First-principles data

formula, space group, case, theory, result
TaRuCu3Pt, "Cc, No. 9", -, DFT-r2SCAN, D(E) averaged from about 0.4 eV below to about 0.4 eV above EF 0.690 states/eV per atom; total energy with respect to the R3m-ordered phase -10.86 meV atom⁻¹
TiMoMn4, "F-43m, No. 216", ε_biax = +0.8% in the (001) plane, DFT-PBEsol, elastic strain energy 1.293 meV atom⁻¹; avg. in-plane stress (+ = tension) 2.184 GPa